First-principles data

rhombohedral antimony trisulfide (R$\bar{3}$m), +1.5% biaxial strain in (0001), no Poisson relaxation; PBE+D3(BJ); lowest q = 0 optical phonon frequency ν$_{opt}$ (minus sign if imaginary): 53.92 1/cm